Simulation summary

BaAg2SiSe4 [I222], holes
functional: HSE06 + SOC
highest power factor over relaxation time (300 K): 2.5 ×10¹⁰ W/(m K² s)
highest power factor over relaxation time (600 K): 6.9 ×10¹⁰ W/(m K² s)
highest power factor over relaxation time (900 K): 12 ×10¹⁰ W/(m K² s)

La6Al2SiS14 [P3], electrons
functional: HSE06 + SOC
highest power factor over relaxation time (300 K): 6.3 ×10¹⁰ W/(m K² s)
highest power factor over relaxation time (600 K): 12 ×10¹⁰ W/(m K² s)
highest power factor over relaxation time (900 K): 16 ×10¹⁰ W/(m K² s)

strontium hafnate [No. 148], temperature: 600 K
functional: r2SCAN
median free path (heat carriers): 31 nm
median speed (heat carriers): 2.8 km/s
median lifetime (heat carriers): 9.6 ps

Fe4Si3Ti [No. 123]
functional: r2SCAN + SOC
remark: The undoped crystal's own electrons and holes change the coefficient by 10 μV/K or more up to 10¹⁹ per cm³ at 300 K, up to 10²⁰ at 600 K and up to 10²⁰ at 900 K, and the second set's often at heavier doping and lower temperature too. Those values hang on the gap, and on giving electrons and holes the same relaxation time. HSE06 gives these bands a gap of 1.10 eV
undoped carriers of each sign (300 K): 3.6e+18 per cm³
undoped carriers of each sign (600 K): 5e+19 per cm³
undoped carriers of each sign (900 K): 1.7e+20 per cm³